{"formula": "ZrSeTe", "case": "two-dimensional crystal", "xc": "PBEsol", "E_form [eV per atom]": -1.1}